First-principles data

Within r²SCAN, TaNbP4 [P1] is found to have a frequency of the highest optical mode at Γ in the computed cell of 446.6 1/cm.
Within BEEF-vdW, ordered Sn0.5Ge0.5AsSe [Pnna] is found to have a frequency of the highest optical mode at Γ in the computed cell of 282.9 1/cm.